Fe2Al3Si (#227), arsenic at the aluminum position (As_Al), 1 in 12
functional: GGA-PBEsol
density of states within about 0.4 eV of the Fermi energy: 0.578 states/eV per atom

Zr4N (#221), oxygen at the nitrogen position (O_N), 1 in 8
functional: OFR2
density of states within about 0.4 eV of the Fermi energy: 0.851 states/eV per atom

Ti2Fe2Co7Au (#8), close pair
functional: GGA-PBEsol
remark: doubtful
density of states within about 0.4 eV of the Fermi energy: 1.144 states/eV per atom
spin polarization around the Fermi energy: -54.79 %
total spin magnetic moment of the cell: 26.05 Bohr magnetons
highest spin magnetic moment among all atomic sites: 2.826 Bohr magnetons
defect pairing energy (negative when pairing is favourable): -0.053 eV

Cu5AlP (#123)
functional: r²SCAN
density of states within about 0.4 eV of the Fermi energy: 0.291 states/eV per atom

Ti3Sn (Pm-3m), Sc substituting for Ti, 8.33% Sc
functional: HSE
density of states within about 0.4 eV of the Fermi energy: 0.902 states/eV per atom

Pt3Al (#140), palladium at the aluminum position (Pd_Al), 12.5% Pd
functional: r²SCAN
density of states within about 0.4 eV of the Fermi energy: 0.721 states/eV per atom

CsCl-type VRu, germanium at the vanadium position (Ge_V), 1 in 16
functional: r²SCAN
remark: doubtful
density of states within about 0.4 eV of the Fermi energy: 0.910 states/eV per atom
spin polarization around the Fermi energy: 54.91 %
total spin magnetic moment of the cell: 10 Bohr magnetons
highest spin magnetic moment among all atomic sites: 1.091 Bohr magnetons

TaVFe (Imma)
functional: HISS
remark: doubtful: it relaxed to a cell whose proportions differ from the given one's by over 8%
density of states within about 0.4 eV of the Fermi energy: 0.401 states/eV per atom